First-principles data

compound & system & theory & remark & peak total electron-impact ionization cross section [Å²] & electron energy at the peak of the ionization cross section [eV] \\
\hline
gaseous Rh(MeCp)(cod) & name: (1,5-cyclooctadiene)(methylcyclopentadienyl)rhodium & binary-encounter-Bethe (BEB) theory on G0W0 levels//ωB97X-D3(BJ) & not checked against measurements & 45.5 & 70 \\